Computed values

monoclinic RuSbAs [P2₁/c] | DFT (r2SCAN) | shear modulus μ: 100 GPa | E: 242 GPa
tetragonal AlGa₂Hf [I4̄m2] | DFT (r2SCAN) | shear modulus μ: 86 GPa | E: 207 GPa
Fe2Ti2TeSe [P-4m2] | r²SCAN+rVV10 | shear modulus μ: 85 GPa | E: 218 GPa
triclinic Zr₆Ge₂Si₉P [P1̄] | DFT (r2SCAN) | shear modulus μ: 82 GPa | E: 202 GPa